HfN (P63/mmc), (10-10) surface, 10.9 Å film / DFT-PBE / average distance from each atom to its closest neighbor: 2.231 angstrom / film thickness measured between the outermost atomic centers: 9.588 angstrom / minimum nearest-neighbour distance: 2.185 angstrom
Al6NbTa (C2/m), (0 1 0) surface, 5.7 Å film / DFT-PBEsol / average distance from each atom to its closest neighbor: 2.696 angstrom / film thickness measured between the outermost atomic centers: 3.877 angstrom / minimum nearest-neighbour distance: 2.660 angstrom
ZnPdMgCa2 (Imm2), (1 0 0) surface, 8.7 Å film / DFT-PBEsol / average distance from each atom to its closest neighbor: 2.706 angstrom / film thickness measured between the outermost atomic centers: 6.603 angstrom / minimum nearest-neighbour distance: 2.509 angstrom
Co2MoB4 (Immm), (0 0 1) surface, 18.5 Å film / DFT-PBEsol / average distance from each atom to its closest neighbor: 1.922 angstrom / film thickness measured between the outermost atomic centers: 16.75 angstrom / minimum nearest-neighbour distance: 1.780 angstrom
Al2Ga (C2/c), (0 0 1) surface, 9.2 Å film / DFT-PBEsol / average distance from each atom to its closest neighbor: 2.837 angstrom / film thickness measured between the outermost atomic centers: 7.188 angstrom / minimum nearest-neighbour distance: 2.824 angstrom
AlP, (110) film, about 8 Å thick, with N for the outermost P / DFT-PBE / average distance from each atom to its closest neighbor: 2.032 angstrom / vertical distance between the top and bottom atoms: 4.588 angstrom / distance from a substituent to the closest unsubstituted atom of the slab: 1.868 angstrom
Mo2W (I4/mmm), (1 1 0) surface, 4.4 Å film / DFT-PBEsol / average distance from each atom to its closest neighbor: 2.551 angstrom / film thickness measured between the outermost atomic centers: 2.033 angstrom / minimum nearest-neighbour distance: 2.551 angstrom
gallium germanium telluride (R-3m), ultrathin sheet, 1 layer / PBE+D3(BJ) / average distance from each atom to its closest neighbor: 2.522 angstrom / vertical distance between the top and bottom atoms: 8.252 angstrom / cell parameter a: 4.072 angstrom
CuTaS3 (Pnma), (001) surface, 11.7 Å film / DFT-PBEsol / average distance from each atom to its closest neighbor: 2.264 angstrom / film thickness measured between the outermost atomic centers: 9.631 angstrom / minimum nearest-neighbour distance: 2.244 angstrom
Al2In3PAs4 (R3m), (11-20) surface, 4.2 Å film / DFT-PBE / average distance from each atom to its closest neighbor: 2.494 angstrom / film thickness measured between the outermost atomic centers: 2.911 angstrom / minimum nearest-neighbour distance: 2.308 angstrom
CdSnAs2 (R-3m), (11-20) surface, 7.9 Å film / DFT-PBEsol / average distance from each atom to its closest neighbor: 2.706 angstrom / film thickness measured between the outermost atomic centers: 6.034 angstrom / minimum nearest-neighbour distance: 2.685 angstrom
wurtzite gallium arsenide, (11-20) surface, 8.0 Å film / DFT-PBEsol / average distance from each atom to its closest neighbor: 2.436 angstrom / film thickness measured between the outermost atomic centers: 6.465 angstrom / minimum nearest-neighbour distance: 2.419 angstrom
CoCu (C2/m), (100) surface, 4.1 Å film / DFT-PBE / average distance from each atom to its closest neighbor: 2.429 angstrom / film thickness measured between the outermost atomic centers: 2.176 angstrom / minimum nearest-neighbour distance: 2.334 angstrom
Ti6C5N (C2/m), (0 1 0) surface, 13.5 Å film / DFT (LDA) / average distance from each atom to its closest neighbor: 2.078 angstrom / film thickness measured between the outermost atomic centers: 12.00 angstrom / minimum nearest-neighbour distance: 1.979 angstrom
GaIn2As2Sb (P3m1), (11-20) surface, 6.5 Å film / DFT-PBEsol / average distance from each atom to its closest neighbor: 2.588 angstrom / film thickness measured between the outermost atomic centers: 5.219 angstrom / minimum nearest-neighbour distance: 2.469 angstrom
Ni2GeSi (P21), (1 0 0) surface, 9.2 Å film / DFT-PBEsol / average distance from each atom to its closest neighbor: 2.329 angstrom / film thickness measured between the outermost atomic centers: 8.060 angstrom / minimum nearest-neighbour distance: 2.243 angstrom